Computed values

the reaction CH2CHCHCH* + O* → CH2CHCHC* + OH* on Ru(10-11) by harmonic transition-state theory on r2SCAN+rVV10//rev-vdW-DF2 (remark: the same calculation in rev-vdW-DF2 missed its lab check on barriers) -> log10 of the forward rate coefficient in s⁻¹ per surface site at 200 °C, for unit coverages of the reactants 1.0, log10 of the forward rate coefficient in s⁻¹ per surface site at 300 °C, for unit coverages of the reactants 3.2, log10 of the forward rate coefficient in s⁻¹ per surface site at 400 °C, for unit coverages of the reactants 4.7, 300 °C reverse rate constant per site at unit coverages, log10(k/s⁻¹) 1.7
elementary step CH3CH* + O* → CH2CH* + OH* on Mo(110) by harmonic transition-state theory on rev-vdW-DF2 (remark: this method missed its lab check on barriers) -> log10 of the forward rate coefficient in s⁻¹ per surface site at 200 °C, for unit coverages of the reactants -0.1, log10 of the forward rate coefficient in s⁻¹ per surface site at 300 °C, for unit coverages of the reactants 2.2, log10 of the forward rate coefficient in s⁻¹ per surface site at 400 °C, for unit coverages of the reactants 3.8, 300 °C reverse rate constant per site at unit coverages, log10(k/s⁻¹) 5.9